Computed values

| Formula | Space group | Functional | N(E) within ~0.2 eV of E_F [states/eV per atom] | Mean Fermi velocity ⟨v_F⟩ [10⁵ m/s] |
|---|---|---|---|---|
| TaPt | P4/mmm | PBEsol | 0.541 | 6.565 |